Formula & Symmetry & Case & Theory & E$_{surf}$ [J m⁻²] \\
\hline
Zr$_2$Cu$_2$Zn$_{15}$ & R$\bar{3}$m & (11$\bar{2}$0) surface & r2SCAN & 1.40 \\